Calculated properties

r2SCAN+rVV10 run on diantimony tetroxide in R32, #155 finished: ΔH_f = -1.36 eV per atom [experiment: Sb2O4 (phase not stated): formation enthalpy = -895.81 kJ/mol (298 K)]
r2SCAN+U run on NaNi2O4 in P2/m, #10 finished: atomic volume = 10.9 Å³/atom
r2SCAN run on La5Ir2B6 in R-3m, #166 (remark: the magnetic order is undecided) finished: maximum atomic magnetic moment μ_max = 0.04 Bohr magnetons, J_s = 0.02 T, absolute spin polarisation at the Fermi level = 39 %
r2SCAN's bands fitted to HSE06's (with spin-orbit coupling) run on scheelite-type PWO in I41/a, #88, temperature: 900, bands: hse06, carriers: electrons, doping: 19 finished: input bandgap (HSE06+SOC) = 4.15 eV